Simulation summary

orthorhombic HfTaN$_2$ in Pbcm, No. 57 by r2SCAN meta-GGA -> unscreened intraband plasma energy 4.04 eV, lowest unscreened intraband plasma energy over electric-field directions 2.11 eV, lowest plasmon excitation energy 1.96 eV, width of the transparency window above the plasmon 0.00 eV, solar absorptance α$_s$ (opaque) 52 %, VLT (10 nm film) 41 %
trigonal BaAlV$_2$O$_8$ in P$\bar{3}$m1, No. 164 by r2SCAN meta-GGA -> unscreened intraband plasma energy 1.09 eV, lowest unscreened intraband plasma energy over electric-field directions 0.62 eV, lowest plasmon excitation energy 1.02 eV, width of the transparency window above the plasmon 3.02 eV, solar absorptance α$_s$ (opaque) 85 %, VLT (10 nm film) 96 %
MgTi2Pd4Zn in R-3m by r2SCAN meta-GGA -> unscreened intraband plasma energy 4.44 eV, lowest plasmon excitation energy 11.64 eV, quasi-static Q$_{LSPR}$ (−ε$_1$/ε$_2$) at 633 nm 0.19, solar absorptance α$_s$ (opaque) 42 %, VLT (10 nm film) 30 %, spectral width of the indefinite-permittivity range 0.00 eV
tetragonal Ti$_4$MoC$_4$ in I4/m, No. 87 by r2SCAN meta-GGA -> unscreened intraband plasma energy 3.83 eV, lowest unscreened intraband plasma energy over electric-field directions 3.67 eV, lowest plasmon excitation energy 12.04 eV, solar absorptance α$_s$ (opaque) 47 %, VLT (10 nm film) 27 %, spectral width of the indefinite-permittivity range 0.00 eV
simple cubic arsenic by r2SCAN meta-GGA -> unscreened intraband plasma energy 12.45 eV, lowest plasmon excitation energy 6.33 eV, quasi-static Q$_{LSPR}$ (−ε$_1$/ε$_2$) at 633 nm 3.6, solar absorptance α$_s$ (opaque) 7 %, VLT (10 nm film) 10 %, average interband ε₂ between 800 and 2500 nm 42
hexagonal Hf$_2$ZrZn$_6$ in P6/mmm, No. 191 by r2SCAN meta-GGA -> unscreened intraband plasma energy 4.57 eV, lowest unscreened intraband plasma energy over electric-field directions 4.39 eV, lowest plasmon excitation energy 15.70 eV, quasi-static Q$_{LSPR}$ (−ε$_1$/ε$_2$) at 633 nm 0.05, solar absorptance α$_s$ (opaque) 48 %, VLT (10 nm film) 34 %
monoclinic Dy$_2$Rh$_3$Si$_5$ in C2/c, No. 15 by r2SCAN meta-GGA -> unscreened intraband plasma energy 2.33 eV, lowest unscreened intraband plasma energy over electric-field directions 2.19 eV, lowest plasmon excitation energy 18.40 eV, solar absorptance α$_s$ (opaque) 49 %, VLT (10 nm film) 30 %, spectral width of the indefinite-permittivity range 0.00 eV
tetragonal Fe$_3$Rh in P4/mmm, No. 123 by r2SCAN meta-GGA -> unscreened intraband plasma energy 5.36 eV, lowest unscreened intraband plasma energy over electric-field directions 5.30 eV, lowest plasmon excitation energy 8.77 eV, quasi-static Q$_{LSPR}$ (−ε$_1$/ε$_2$) at 633 nm 0.02, solar absorptance α$_s$ (opaque) 38 %, VLT (10 nm film) 20 %
orthorhombic Ca$_3$Cu$_3$Zn in Cmcm, No. 63 by r2SCAN meta-GGA -> unscreened intraband plasma energy 3.64 eV, lowest unscreened intraband plasma energy over electric-field directions 2.36 eV, lowest plasmon excitation energy 10.92 eV, quasi-static Q$_{LSPR}$ (−ε$_1$/ε$_2$) at 633 nm 1.5, solar absorptance α$_s$ (opaque) 26 %, VLT (10 nm film) 44 %
tetragonal Sr$_2$Ag$_4$InBi$_3$ in P$\bar{4}$m2, No. 115 by r²SCAN+rVV10 -> unscreened intraband plasma energy 3.49 eV, lowest unscreened intraband plasma energy over electric-field directions 1.64 eV, lowest plasmon excitation energy 11.19 eV, solar absorptance α$_s$ (opaque) 47 %, VLT (10 nm film) 34 %, spectral width of the indefinite-permittivity range 0.00 eV
tetragonal Hf$_4$TaN$_4$ in I4/m, No. 87 by r2SCAN meta-GGA -> unscreened intraband plasma energy 3.70 eV, lowest unscreened intraband plasma energy over electric-field directions 2.89 eV, lowest plasmon excitation energy 19.46 eV, quasi-static Q$_{LSPR}$ (−ε$_1$/ε$_2$) at 633 nm 0.13, solar absorptance α$_s$ (opaque) 40 %, VLT (10 nm film) 24 %
rhombohedral Ca$_2$Pt$_3$Sb in R$\bar{3}$m, No. 166 by r2SCAN meta-GGA -> unscreened intraband plasma energy 5.17 eV, lowest unscreened intraband plasma energy over electric-field directions 4.03 eV, lowest plasmon excitation energy 11.97 eV, quasi-static Q$_{LSPR}$ (−ε$_1$/ε$_2$) at 633 nm 0.71, solar absorptance α$_s$ (opaque) 32 %, VLT (10 nm film) 36 %
orthorhombic Zr$_2$MoGe$_6$ in C222, No. 21 by r2SCAN meta-GGA -> unscreened intraband plasma energy 3.60 eV, lowest unscreened intraband plasma energy over electric-field directions 3.42 eV, lowest plasmon excitation energy 18.54 eV, solar absorptance α$_s$ (opaque) 43 %, VLT (10 nm film) 15 %, spectral width of the indefinite-permittivity range 0.00 eV
Ca3Mg2Zn9 in Immm by r2SCAN meta-GGA -> unscreened intraband plasma energy 4.43 eV, lowest unscreened intraband plasma energy over electric-field directions 4.14 eV, lowest plasmon excitation energy 11.48 eV, quasi-static Q$_{LSPR}$ (−ε$_1$/ε$_2$) at 633 nm 0.72, solar absorptance α$_s$ (opaque) 29 %, VLT (10 nm film) 22 %
Rh6CuGa5 in Cmmm by r2SCAN meta-GGA -> unscreened intraband plasma energy 4.42 eV, lowest unscreened intraband plasma energy over electric-field directions 4.25 eV, lowest plasmon excitation energy 19.50 eV, solar absorptance α$_s$ (opaque) 46 %, VLT (10 nm film) 25 %, spectral width of the indefinite-permittivity range 0.00 eV
tetragonal Sc$_5$NS$_4$ in I4/m, No. 87 by r2SCAN meta-GGA -> unscreened intraband plasma energy 4.30 eV, lowest unscreened intraband plasma energy over electric-field directions 3.79 eV, lowest plasmon excitation energy 11.97 eV, quasi-static Q$_{LSPR}$ (−ε$_1$/ε$_2$) at 633 nm 0.82, solar absorptance α$_s$ (opaque) 44 %, VLT (10 nm film) 71 %